Simulation summary

HISS gives substitutional C on an O site near the amorphous SiO2/amorphous InGaZnO4 interface (5.4 Å from interface 1 on the amorphous InGaZnO4 side) (remark: one site in one model; the glass itself may hold the carrier; includes a wider rearrangement of the stack; a lower state of another sort isn't counted; an unsure charge correction; its depth differs with its charge; the same calculation in HSE06 missed its lab check) a (+6/+4) charge transition level above the VBM of amorphous InGaZnO4 of 2.71 eV.